AlGaN2 (P3m1) ((0001) biaxial strain, ε∥ = -3%, ε⊥ = 0) was studied in SevenNet-0 (machine-learned potential), where its strain energy per atom equals 32.06 meV per atom and its direction-averaged in-plane stress σip (positive for tension) equals -16.32 GPa. Within Stillinger-Weber (force field), HgZnSe2 (P3m1) (+1.5% shear strain between [11-20] and [1-100]) is found to have a strain energy per atom of 0.475 meV per atom and a shear component of the stress tensor of 0.402 GPa. 2H β-GaSe ((0001) in-plane biaxial strain of +2%) was studied in PBE+D3(BJ), where its strain energy per atom equals 6.261 meV per atom and its direction-averaged in-plane stress σip (positive for tension) equals 2.059 GPa. Within MACE-MPA-0 (machine-learned potential), RuCoNi2Si8 (R-3m) (+2.4% biaxial strain in the (11-20) plane) is found to have a strain energy per atom of 9.042 meV per atom and a direction-averaged in-plane stress σip (positive for tension) of 4.242 GPa. Within PET-OMat-S (machine-learned potential), orthorhombic Bi2SiO5 (Cmc21) (applied [001]–[100] shear of +3.6%) is found to have a strain energy per atom of 2.411 meV per atom and a shear component of the stress tensor of 1.480 GPa. Ga2InAs3 (I-4m2) ((001) in-plane biaxial strain of +2.4%) was studied in GFN1-xTB (tight binding), where its strain energy per atom equals 6.039 meV per atom and its direction-averaged in-plane stress σip (positive for tension) equals 1.585 GPa. Within MACE-MPA-0 (machine-learned potential), Mn2CoO3 (Immm) (-0.8% biaxial strain in the (001) plane) is found to have a strain energy per atom of 1.201 meV per atom and a direction-averaged in-plane stress σip (positive for tension) of -2.136 GPa. AgAsS2 (R-3) ((0001) in-plane biaxial strain of -1%) was studied in DFT (PBEsol), where its strain energy per atom equals 0.673 meV per atom and its direction-averaged in-plane stress σip (positive for tension) equals -0.517 GPa. CaF2-type CoSi2 ((001) in-plane biaxial strain of -1.5%) was studied in GFN1-xTB (tight binding), where its strain energy per atom equals 2.506 meV per atom and its direction-averaged in-plane stress σip (positive for tension) equals -2.097 GPa. Within GFN1-xTB (tight binding), AlB5N6 (P-62m) ((0001) in-plane biaxial strain of +1.5%) is found to have a strain energy per atom of 12.13 meV per atom and a direction-averaged in-plane stress σip (positive for tension) of 12.09 GPa. Within PET-OMat-S (machine-learned potential), TiFe2O5 (Cmc21) (+3% [100] uniaxial strain, lateral dimensions fixed) is found to have a strain energy per atom of 8.275 meV per atom and a longitudinal stress in uniaxial tension (+) or compression (−) of 7.185 GPa. NbTa6C7 (R-3m) ((0001) in-plane biaxial strain of +2%) was studied in PET-MAD-S 1.6 (machine-learned potential), where its strain energy per atom equals 9.858 meV per atom and its direction-averaged in-plane stress σip (positive for tension) equals 7.258 GPa. Within PET-OMAD-S (machine-learned potential), a two-dimensional crystal of Hf3Se5Te (+1.6% uniaxial strain along the shortest lattice vector) is found to have a strain energy per atom of 1.746 meV per atom and a 2D uniaxial stress σ (positive in tension) of 0.875 N/m. Within MACE-MPA-0+D3(BJ) (machine-learned potential), Y3Si6N11 (P4bm) ((001) in-plane biaxial strain of +1.5%) is found to have a strain energy per atom of 5.857 meV per atom and a direction-averaged in-plane stress σip (positive for tension) of 5.192 GPa. Zn3SiO5 (P4/nmm) ((001) in-plane biaxial strain of +0.5%) was studied in DFT (PBE), where its strain energy per atom equals 0.252 meV per atom and its direction-averaged in-plane stress σip (positive for tension) equals 0.951 GPa. Ga3P2As (P3m1) (+0.75% uniaxial strain along [0001]) was studied in DFT (PBEsol), where its strain energy per atom equals 0.513 meV per atom and its longitudinal stress in uniaxial tension (+) or compression (−) equals 1.085 GPa.